Simulation summary

According to DFT-PBEsol, a neutral Mn vacancy in MnZn2O3 (Cc) (36-atom cell) (remark: doubtful: it relaxed to a cell whose proportions differ from the given one's by over 8%) has a calculated gap between the highest occupied and lowest unoccupied levels of 0.057 eV.